Formula; Functional; Remark; Result
F diffusion along the bcc Mo Σ3[1-10](112) STGB; RPBE; the same calculation in r2SCAN missed its lab check; "interstitial F migration energy along [1-10] 0.77 eV; interstitial F migration energy along [11-1] 0.89 eV"
F diffusion in the Ru bulk; r2SCAN; this method missed its lab check; interstitial F migration barrier 0.55 eV